{"compound": "Ag2CdSnSe4", "space_group": "I-4", "system": "temperature: 300, bands: hse06, carriers: holes, doping: 19", "method": "derived from AMSET without the carriers' screening of phonons (r²SCAN's bands fitted to HSE06's, with spin-orbit coupling), and from the phonons' Boltzmann equation (r²SCAN)", "maximum p-type thermoelectric figure of merit at room temperature (calculated κL)": 0.28}
{"compound": "K1 Na1 Sb2 Se4", "space_group": "P1", "method": "r²SCAN+rVV10", "density [g/cm³]": 4.27, "formation energy with respect to competing phases [meV/atom]": 30, "energy of cohesion [eV per atom]": 3.06}